DFT results

Within PBEsol, Y5RuAl4 in P4/mmm is found to have a density of states within about 0.2 eV of the Fermi level of 0.353 states/eV per atom, a shear modulus (Hill average) of 43.93 GPa, a Young's modulus (Hill average) of 110.7 GPa, an elastic constant C11 of 120.7 GPa, an elastic constant C12 of 56.53 GPa and an elastic constant C13 of 62.04 GPa.